{"formula": "Ir3In4", "sg": "R-3m", "xc": "DFT-r2SCAN", "D(EF) with spin-orbit interaction [per eV per atom]": 0.50}
{"formula": "monoclinic La-Ru-Au compound La6Ru2Au", "sg": "C2/m", "xc": "DFT-r2SCAN", "D(EF) with spin-orbit interaction [per eV per atom]": 0.90}
{"formula": "VMoTeSe3", "sg": "P3m1", "xc": "r²SCAN+rVV10", "D(EF) with spin-orbit interaction [per eV per atom]": 0.12}
{"formula": "Co5Ir", "sg": "P-62m", "xc": "DFT-r2SCAN", "D(EF) with spin-orbit interaction [per eV per atom]": 0.78, "binding energy per atom relative to free atoms (SOC included) [eV per atom]": 4.91}